Computed values

Formula; System; Functional; Hirshfeld charge q(Sn) [e]; Hirshfeld charge q(Cl) [e]; net Hirshfeld charge on the dimethylamide ligand [e]
gaseous SnCl(NMe2); name: chloro(dimethylamido)tin; ωB97X-D3(BJ); 0.41; -0.26; -0.15